Calculated properties

tungsten (110) surface with half a monolayer of oxygen adsorbed in three-fold hollows in a (2×1) pattern, reaction TiCl4 → TiCl3* + Cl* (dissociative adsorption), 1.13 nm² cell / rev-vdW-DF2//r2SCAN+rVV10 (remark: not checked against measurements) / adsorption energy of the reactant before it reacts (negative values mean binding) -1.32 eV / ΔE_rxn from the separated reactants to the product -2.14 eV
rutile tin(IV) oxide [P42/mnm, #136], vacancy–Hf complex (Vac_Sn–Hf_Sn), in the lowest form on its migration path / PBEsol (remark: depends on the cell's size; not checked against measurements) / lowest principal value of the elastic dipole tensor for q = -4, EF = E_VBM (positive = expansive) 12.0 eV / intermediate principal value of the elastic dipole tensor (positive = expansive) for charge state -4, Fermi level at the VBM 15.5 eV / largest eigenvalue of the defect force-dipole tensor at charge -4, with the Fermi level at the valence band edge (positive when the defect expands the lattice) 16.7 eV
non-crystalline InGaZnO4 formed by cooling at 270 kelvin per picosecond, Zn atom (bonded to 5 O; 3.38 Å from the defect) at an O vacancy holding one H (charge -1; as H on metal; the missing O was bonded to 1 In, 1 Ga and 2 Zn; nearest metals Ga at 1.7 Å, Zn at 1.9 Å, In at 2.1 Å, Zn at 2.2 Å and Zn at 3.4 Å) / r²SCAN (remark: not checked against measurements; a learned potential made the glass; metals trap two of the electrons, and in HSE06 such forms are almost never as stable as charge +1; without the cell's charged background, about 0.2 eV higher per unit of positive charge; with the core hole its sign may differ) / Zn 1s binding energy shift in the initial-state approximation, relative to the Zn mean in the pristine film -0.46 eV / initial-state ΔBE(Zn 1s) vs. the same atom without the defect -0.11 eV
the reaction IrF6* + H* → IrF5* + HF* on Ir(211) precovered with 5.5 H per nm², 1.09 nm² cell / optB88-vdW//rev-vdW-DF2 (remark: the same calculation in rev-vdW-DF2 missed its lab check on clean surfaces' barriers; only an estimate, as no saddle converged) / barrier height from the separately adsorbed reactants 0.86 eV
ML NbOCl2 (structure type: NbOI2), at -2% strain along the metal-oxygen chain axis with the other axis held, relaxed from a polar start / PBEsol (remark: not checked against measurements; it has no polar well) / theoretical E_gap 0.69 eV
Si(100)-(2×1), with one H on each dimer atom, C atom (in C7H9Mn; bonded to 3 C and Mn) of the adsorbed product of the step Si-H* + Mn(EtCp)2 → Si-Mn(EtCp)* + EtCpH, coverage 0.85 per nm² / HSE06 ΔSCF on r2SCAN+rVV10 geometries (remark: its lab check passed, but had no case like this; the product may have lower forms) / C 1s BE (vs. E_vac of the adsorbate-free surface, one-point calibration to experiment) 289.63 eV
amorphous Hf2Si2O5N2, reaction Si-N + HCl → Si-Cl + H-N of one molecule with one Si-N bond, at one 1.75 Å bond picked for a low transition state, with the attacked Si bonded to 2 O and 2 N, and the leaving N to 3 Si at angles of 110° and 120° to the bond / PBE0-D3(BJ) on r2SCAN+rVV10 geometries (remark: a learned potential made the glass; the attacked bond doesn't fully break) / theoretical zone-centre energy gap of the cell at the product geometry 4.94 eV
amorphous In-Ga-Zn oxide (In:Ga:Zn = 2:1:2), O atom (bonded to 1 In, 1 Ga and 1 Zn; 3.23 Å from the defect) at interstitial H (charge +1; as a hydroxyl; nearest metals Ga at 2.5 Å, Ga at 2.5 Å, Zn at 2.6 Å, In at 2.7 Å and In at 2.7 Å) / r²SCAN (remark: such values missed their lab check; a learned potential made the glass; includes a lasting rearrangement of the glass) / ¹⁷O quadrupole coupling C_Q (eQV_zz/h) 5.22 MHz / EFG tensor asymmetry 0.77